Formula; Space group; measured; Theory; ρ [g/cm³]; Decomposition energy (negative if stable) [meV/atom]; Crystal binding energy relative to isolated atoms [eV per atom]; DOS at E_F [per eV per atom]
karelianite (V2O3); -; density = 4.87 g/cm³ (corundum, given as specific gravity), cohesive energy = 6.21 eV per atom (heats of formation); DFT-r2SCAN; 5.02; -38; 6.23; 0.44
tetragonal Zr2SnGeSbTe; P4mm, #99; -; DFT-r2SCAN; 7.52; 30; 4.59; 0.20